Computed values

HSE06 + SOC run on 3C-SiC (space group F-43m), holes finished: Seebeck coefficient (1e+18 cm⁻³ doping, 600 K) = 713 μV K⁻¹, Seebeck coefficient (1e+19 cm⁻³ doping, 600 K) = 515 μV K⁻¹, Seebeck coefficient (1e+20 cm⁻³ doping, 600 K) = 318 μV K⁻¹, Seebeck coefficient (1e+21 cm⁻³ doping, 600 K) = 134 μV K⁻¹
r²SCAN + SOC run on Sc(IO3)3 (space group R-3), p-type carriers (remark: The holes are so heavy that they may hop rather than move in bands, which the calculation assumes) finished: Seebeck coefficient (1e+18 cm⁻³ doping, 600 K) = 822 μV K⁻¹, Seebeck coefficient (1e+19 cm⁻³ doping, 600 K) = 624 μV K⁻¹, Seebeck coefficient (1e+20 cm⁻³ doping, 600 K) = 425 μV K⁻¹, Seebeck coefficient (1e+21 cm⁻³ doping, 600 K) = 228 μV K⁻¹
r²SCAN + SOC run on K3MnCrO8 (space group R3m), conduction electrons (remark: The undoped crystal's own electrons and holes change the coefficient by 10 μV/K or more up to 10¹⁸ per cm³ at 600 K and up to 10²⁰ at 900 K, and the second set's often at heavier doping and lower temperature too. Those values, of which some even have their sign reversed, hang on the gap, and on giving electrons and holes the same relaxation time. r2SCAN usually makes a gap too narrow. HSE06 gives these bands a gap of 2.05 eV; The electrons are so heavy that they may hop rather than move in bands, which the calculation assumes) finished: Seebeck coefficient (1e+18 cm⁻³ doping, 600 K) = -728 μV K⁻¹, Seebeck coefficient (1e+19 cm⁻³ doping, 600 K) = -657 μV K⁻¹, Seebeck coefficient (1e+20 cm⁻³ doping, 600 K) = -460 μV K⁻¹, Seebeck coefficient (1e+21 cm⁻³ doping, 600 K) = -259 μV K⁻¹
r²SCAN + SOC run on Sb2SeS2 (space group C2/m), conduction electrons (remark: The undoped crystal's own electrons and holes change the coefficient by 10 μV/K or more up to 10¹⁸ per cm³ at 900 K, and the second set's often at heavier doping and lower temperature too. Those values hang on the gap, and on giving electrons and holes the same relaxation time. r2SCAN usually makes a gap too narrow. HSE06 gives these bands a gap of 1.36 eV) finished: Seebeck coefficient (1e+18 cm⁻³ doping, 600 K) = -582 μV K⁻¹, Seebeck coefficient (1e+19 cm⁻³ doping, 600 K) = -384 μV K⁻¹, Seebeck coefficient (1e+20 cm⁻³ doping, 600 K) = -196 μV K⁻¹, Seebeck coefficient (1e+21 cm⁻³ doping, 600 K) = -41 μV K⁻¹
HSE06 + SOC run on BaSr3Sn2 (space group Pmc21), conduction electrons finished: Seebeck coefficient (1e+18 cm⁻³ doping, 600 K) = -414 μV K⁻¹, Seebeck coefficient (1e+19 cm⁻³ doping, 600 K) = -239 μV K⁻¹, Seebeck coefficient (1e+20 cm⁻³ doping, 600 K) = -114 μV K⁻¹, Seebeck coefficient (1e+21 cm⁻³ doping, 600 K) = -66 μV K⁻¹
HSE06 + SOC run on LaPS (space group Pnma), holes finished: Seebeck coefficient (1e+18 cm⁻³ doping, 600 K) = 657 μV K⁻¹, Seebeck coefficient (1e+19 cm⁻³ doping, 600 K) = 510 μV K⁻¹, Seebeck coefficient (1e+20 cm⁻³ doping, 600 K) = 313 μV K⁻¹, Seebeck coefficient (1e+21 cm⁻³ doping, 600 K) = 124 μV K⁻¹
HSE06 + SOC run on Hg3TeSe2 (space group Cc), holes finished: Seebeck coefficient (1e+18 cm⁻³ doping, 600 K) = -52 μV K⁻¹, Seebeck coefficient (1e+19 cm⁻³ doping, 600 K) = 44 μV K⁻¹, Seebeck coefficient (1e+20 cm⁻³ doping, 600 K) = 162 μV K⁻¹, Seebeck coefficient (1e+21 cm⁻³ doping, 600 K) = 55 μV K⁻¹
HSE06 + SOC run on Zn8TeSe7 (space group F-43m), conduction electrons finished: Seebeck coefficient (1e+18 cm⁻³ doping, 600 K) = -332 μV K⁻¹, Seebeck coefficient (1e+19 cm⁻³ doping, 600 K) = -152 μV K⁻¹, Seebeck coefficient (1e+20 cm⁻³ doping, 600 K) = -46 μV K⁻¹
HSE06 + SOC run on NaZr2(PO4)3 (space group R-3c), conduction electrons (remark: The electrons are so heavy that they may hop rather than move in bands, which the calculation assumes) finished: Seebeck coefficient (1e+18 cm⁻³ doping, 600 K) = -771 μV K⁻¹, Seebeck coefficient (1e+19 cm⁻³ doping, 600 K) = -572 μV K⁻¹, Seebeck coefficient (1e+20 cm⁻³ doping, 600 K) = -374 μV K⁻¹, Seebeck coefficient (1e+21 cm⁻³ doping, 600 K) = -177 μV K⁻¹
HSE06 + SOC run on Sr2SnSeS3 (space group Ama2), holes finished: Seebeck coefficient (1e+18 cm⁻³ doping, 600 K) = 677 μV K⁻¹, Seebeck coefficient (1e+19 cm⁻³ doping, 600 K) = 479 μV K⁻¹, Seebeck coefficient (1e+20 cm⁻³ doping, 600 K) = 284 μV K⁻¹, Seebeck coefficient (1e+21 cm⁻³ doping, 600 K) = 106 μV K⁻¹
r²SCAN + SOC run on lizardite-1T (Mg3Si2O5(OH)4), p-type carriers finished: Seebeck coefficient (1e+18 cm⁻³ doping, 600 K) = 816 μV K⁻¹, Seebeck coefficient (1e+19 cm⁻³ doping, 600 K) = 618 μV K⁻¹, Seebeck coefficient (1e+20 cm⁻³ doping, 600 K) = 420 μV K⁻¹, Seebeck coefficient (1e+21 cm⁻³ doping, 600 K) = 222 μV K⁻¹
r²SCAN + SOC run on BiMg2O2(AsO4) (space group Cmcm), conduction electrons finished: Seebeck coefficient (1e+18 cm⁻³ doping, 600 K) = -663 μV K⁻¹, Seebeck coefficient (1e+19 cm⁻³ doping, 600 K) = -464 μV K⁻¹, Seebeck coefficient (1e+20 cm⁻³ doping, 600 K) = -267 μV K⁻¹, Seebeck coefficient (1e+21 cm⁻³ doping, 600 K) = -77 μV K⁻¹
r²SCAN + SOC run on K3CaHP2O8 (space group C2/m), p-type carriers finished: Seebeck coefficient (1e+18 cm⁻³ doping, 600 K) = 783 μV K⁻¹, Seebeck coefficient (1e+19 cm⁻³ doping, 600 K) = 585 μV K⁻¹, Seebeck coefficient (1e+20 cm⁻³ doping, 600 K) = 388 μV K⁻¹, Seebeck coefficient (1e+21 cm⁻³ doping, 600 K) = 202 μV K⁻¹
r²SCAN + SOC run on BaAl2Sb2O7 (space group R32), p-type carriers finished: Seebeck coefficient (1e+18 cm⁻³ doping, 600 K) = 728 μV K⁻¹, Seebeck coefficient (1e+19 cm⁻³ doping, 600 K) = 530 μV K⁻¹, Seebeck coefficient (1e+20 cm⁻³ doping, 600 K) = 335 μV K⁻¹, Seebeck coefficient (1e+21 cm⁻³ doping, 600 K) = 163 μV K⁻¹
HSE06 + SOC run on half-Heusler LiAlSi, p-type carriers finished: Seebeck coefficient (1e+18 cm⁻³ doping, 600 K) = 394 μV K⁻¹, Seebeck coefficient (1e+19 cm⁻³ doping, 600 K) = 386 μV K⁻¹, Seebeck coefficient (1e+20 cm⁻³ doping, 600 K) = 199 μV K⁻¹, Seebeck coefficient (1e+21 cm⁻³ doping, 600 K) = 60 μV K⁻¹
r²SCAN + SOC run on Nb2Ru3Ge2 (space group R3m), p-type carriers (remark: The undoped crystal's own electrons and holes change the coefficient by 10 μV/K or more up to 10¹⁸ per cm³ at 300 K, up to 10¹⁹ at 600 K and up to 10²⁰ at 900 K, and the second set's often at heavier doping and lower temperature too. Those values, of which some even have their sign reversed, hang on the gap, and on giving electrons and holes the same relaxation time. HSE06 gives these bands a gap of 0.69 eV) finished: Seebeck coefficient (1e+18 cm⁻³ doping, 600 K) = -81 μV K⁻¹, Seebeck coefficient (1e+19 cm⁻³ doping, 600 K) = 144 μV K⁻¹, Seebeck coefficient (1e+20 cm⁻³ doping, 600 K) = 254 μV K⁻¹, Seebeck coefficient (1e+21 cm⁻³ doping, 600 K) = 109 μV K⁻¹
r²SCAN + SOC run on Tl3V5O14 (space group P31m), p-type carriers finished: Seebeck coefficient (1e+18 cm⁻³ doping, 600 K) = 749 μV K⁻¹, Seebeck coefficient (1e+19 cm⁻³ doping, 600 K) = 551 μV K⁻¹, Seebeck coefficient (1e+20 cm⁻³ doping, 600 K) = 352 μV K⁻¹, Seebeck coefficient (1e+21 cm⁻³ doping, 600 K) = 150 μV K⁻¹
HSE06 + SOC run on MgZnO2 (space group P3m1), conduction electrons finished: Seebeck coefficient (1e+18 cm⁻³ doping, 600 K) = -429 μV K⁻¹, Seebeck coefficient (1e+19 cm⁻³ doping, 600 K) = -236 μV K⁻¹, Seebeck coefficient (1e+20 cm⁻³ doping, 600 K) = -83 μV K⁻¹
HSE06 + SOC run on Ca2GeS3 (space group Immm), conduction electrons finished: Seebeck coefficient (1e+18 cm⁻³ doping, 600 K) = -596 μV K⁻¹, Seebeck coefficient (1e+19 cm⁻³ doping, 600 K) = -398 μV K⁻¹, Seebeck coefficient (1e+20 cm⁻³ doping, 600 K) = -207 μV K⁻¹, Seebeck coefficient (1e+21 cm⁻³ doping, 600 K) = -70 μV K⁻¹
r²SCAN + SOC run on Hf3Ir5B2 (space group P4/mbm), electrons (remark: The undoped crystal's own electrons and holes change the coefficient by 10 μV/K or more up to 10²¹ per cm³ at 300 K, up to 10²¹ at 600 K and up to 10²¹ at 900 K, and the second set's often at heavier doping and lower temperature too. Those values hang on the overlap, and on giving electrons and holes the same relaxation time. r2SCAN can close a real gap. HSE06 gives these bands no gap) finished: Seebeck coefficient (1e+18 cm⁻³ doping, 600 K) = -2 μV K⁻¹, Seebeck coefficient (1e+19 cm⁻³ doping, 600 K) = -2 μV K⁻¹, Seebeck coefficient (1e+20 cm⁻³ doping, 600 K) = -2 μV K⁻¹, Seebeck coefficient (1e+21 cm⁻³ doping, 600 K) = -1 μV K⁻¹
r²SCAN + SOC run on GaAl4P5 (space group Imm2), holes finished: Seebeck coefficient (1e+18 cm⁻³ doping, 600 K) = 671 μV K⁻¹, Seebeck coefficient (1e+19 cm⁻³ doping, 600 K) = 473 μV K⁻¹, Seebeck coefficient (1e+20 cm⁻³ doping, 600 K) = 278 μV K⁻¹, Seebeck coefficient (1e+21 cm⁻³ doping, 600 K) = 104 μV K⁻¹
r²SCAN + SOC run on PdSnSe3 (space group C2/m), conduction electrons (remark: The undoped crystal's own electrons and holes change the coefficient by 10 μV/K or more up to 10¹⁸ per cm³ at 900 K, and the second set's often at heavier doping and lower temperature too. Those values hang on the gap, and on giving electrons and holes the same relaxation time. r2SCAN usually makes a gap too narrow. HSE06 gives these bands a gap of 1.42 eV) finished: Seebeck coefficient (1e+18 cm⁻³ doping, 600 K) = -537 μV K⁻¹, Seebeck coefficient (1e+19 cm⁻³ doping, 600 K) = -342 μV K⁻¹, Seebeck coefficient (1e+20 cm⁻³ doping, 600 K) = -164 μV K⁻¹, Seebeck coefficient (1e+21 cm⁻³ doping, 600 K) = -75 μV K⁻¹
r²SCAN + SOC run on W2MoSe4S2 (space group P3m1), conduction electrons (remark: The undoped crystal's own electrons and holes change the coefficient by 10 μV/K or more up to 10¹⁸ per cm³ at 600 K and up to 10¹⁹ at 900 K, and the second set's often at heavier doping and lower temperature too. Those values hang on the gap, and on giving electrons and holes the same relaxation time. r2SCAN usually makes a gap too narrow. HSE06 gives these bands a gap of 0.84 eV) finished: Seebeck coefficient (1e+18 cm⁻³ doping, 600 K) = -511 μV K⁻¹, Seebeck coefficient (1e+19 cm⁻³ doping, 600 K) = -329 μV K⁻¹, Seebeck coefficient (1e+20 cm⁻³ doping, 600 K) = -137 μV K⁻¹, Seebeck coefficient (1e+21 cm⁻³ doping, 600 K) = -64 μV K⁻¹
r²SCAN + SOC run on SnTaF7 (space group P21/m), p-type carriers finished: Seebeck coefficient (1e+18 cm⁻³ doping, 600 K) = 804 μV K⁻¹, Seebeck coefficient (1e+19 cm⁻³ doping, 600 K) = 605 μV K⁻¹, Seebeck coefficient (1e+20 cm⁻³ doping, 600 K) = 407 μV K⁻¹, Seebeck coefficient (1e+21 cm⁻³ doping, 600 K) = 206 μV K⁻¹